Task: estimate the DFT-PBEsol result for tetragonal SrAg<sub>6</sub>Sn<sub>2</sub> (P4/mmm).
Answer: lattice constant a 4.595 Å, lattice constant c 9.068 Å, density 8.433 g/cm³ and mean distance to the nearest neighbour 2.847 Å

Task: estimate the vdW-DF-cx result for C16H4I4Sb4 (P-1) (at 1.5 GPa).
Answer: density of states within about 0.4 eV of the Fermi level 0.063 states/eV per atom

Task: estimate the r²SCAN-L result for LaCoO3 (Imma).
Answer: net moment 0.00 μB/atom
Experiment gives LaCoO3 (phase not stated) a saturation moment per atom of 0.14 μB (film, 10 K, epitaxially strained on LSAT(111)).

Task: estimate the MACE-MPA-0 (machine-learned potential) result for Al2TiO5 (Pnnm) (at 5 GPa).
Answer: volume 11.7 Å³/atom

Q: What does DFT-PBEsol give for UFe₅Si₃ (P4/mmm, no. 123) (remark: doubtful)?
A: The transverse speed of sound in a polycrystal is 3.728 km/s and the elastic Debye temperature is 532.1 K.

Q: What does DFT-HSE06 give for trigonal InAl<sub>3</sub>P<sub>3</sub>As (P3m1)?
A: The energy of formation is -0.58 eV/atom.

Task: estimate the OFR2 result for trigonal Nb<sub>2</sub>Os (P-3m1).
Answer: density of states within about 0.2 eV of the Fermi level 0.600 states/eV per atom and mean Fermi velocity 5.846 10⁵ m/s

Task: estimate the vdW-DF result for hexagonal TaCoIr (P6<sub>3</sub>/mmc) (remark: doubtful: it includes the strain energy of another functional's geometry).
Answer: energy of formation -0.45 eV/atom

Task: estimate the HISS result for orthorhombic UVC<sub>2</sub> (Pnma).
Answer: density of states within about 0.4 eV of the Fermi level 0.455 states/eV per atom

Q: What does HSE06+D3(BJ) give for C2N4O4S3 (C2/c) (remark: doubtful: it includes the strain energy of another functional's geometry)?
A: The energy of formation is 0.22 eV/atom.

Task: estimate the PET-OMat-S (machine-learned potential) result for Ba2Au4InSi3 (P-4m2).
Answer: energy of formation -0.46 eV/atom

Task: estimate the PET-OMat-S (machine-learned potential) result for tetragonal ZnAs<sub>2</sub> (I4<sub>1</sub>22).
Answer: energy relative to the P-3m1 structure -149.2 meV/atom